Simulation summary

ωB97X-D3(BJ) gives gaseous MgH(NiPr2)⁻ (doublet, anion of: (diisopropylamido)hydridomagnesium) (remark: the ion is at best metastable) a Hirshfeld charge q(Mg) of -0.05 e, a net Hirshfeld charge on the single-atom hydrogen ligand of the central magnesium of -0.31 e, a Hirshfeld fragment charge, NiPr₂ of -0.64 e, a Hirshfeld spin population on the Mg atom of 0.79, a spin population (Hirshfeld) of the terminal hydrogen attached to the central magnesium of 0.06 and a Hirshfeld spin density on the diisopropylamido (NiPr2) ligand of 0.15. LAK on r2SCAN geometries gives Si3Ge (space group P-4m2) in which Tl replaces 6.25% of the Ge atoms (7.5×10²⁰ cm⁻³) (chemically ordered alloy, periodic neutral impurities, r2SCAN lattice of the undoped host, spin-orbit coupling neglected) (remark: not checked against measurements) an energy of the lowest VBM-derived level in the doped crystal relative to the undoped VBM of -0.744 eV, a spectral weight (SW) of the lowest of the levels split from the top of the valence band of 13 %, an energy of the second-lowest VBM-derived level in the doped crystal relative to the undoped VBM of 0.214 eV and a spectral weight in the next-to-lowest level arising from valence band edge splitting of 84 %.